Computed values

compound  functional  remark  zirconium-fluorine distance in the activated complex (bond being broken) [Å]  F-H bond length in the transition state (forming bond) [Å]  absolute value of the transition-state imaginary frequency, frozen slab [cm⁻¹]  net charge on the adsorbate at the saddle point (Bader partitioning) [e]  ΔE_ZPE‡ for the forward reaction [eV]
reaction ZrF* + H* → Zr* + HF* on Si-terminated ZrSi2(021) (axes c < a < b)  rev-vdW-DF2  the saddle is only one stage's, and another may be higher; DFT didn't follow the whole path  3.84  0.95  31  0.96  0.05